crystal	space group	system	theory	result
MgNaSb	P4/nmm	-	HSE06 with spin–orbit coupling	electrical conductivity per relaxation time σ/τ of the undoped material at 900 K 0.0019 ×10¹⁸ per Ω m s
ZnRhZr4	P4/mmm	-	DFT-r2SCAN	root-mean-square displacement of Zr along one axis at 298 K 0.076 Å; root-mean-square displacement of Rh along one axis at 298 K 0.103 Å; root-mean-square displacement of Zn along one axis at 298 K 0.101 Å
AgSrP	P63/mmc	for T = 300 K	DFT-r2SCAN	upper cut-off frequency enclosing 50% of the integrated spectral thermal conductivity κ(ω) for 100 nm grains 76 cm-1; upper cut-off frequency enclosing 90% of the integrated spectral thermal conductivity κ(ω) for 100 nm grains 145 cm-1
pyrite-type cadmium peroxide	-	for T = 300 K	DFT-r2SCAN	cubic anharmonic force as a percentage of the harmonic force at classical thermal displacements 21; percentage contribution of four-phonon processes to the scattering of heat-carrying phonons 7; wave-like tunneling share of κ_L in percent 3